[DFT-PBEsol] orthorhombic InAl2P2As (space group Imm2), Cd substitutional on In, substitution level 1/5: calculated maximum gap around the Fermi energy = 0.922 eV, calculated ε(lowest unoccupied) − ε(highest occupied) = 0.000 eV
[MACE-MPA-0 (machine-learned potential)] trigonal Zn6S5Se (space group P3m1), As substitutional on S (site 5 of 5), substitution level 1/20: substitution energy = 1.9 eV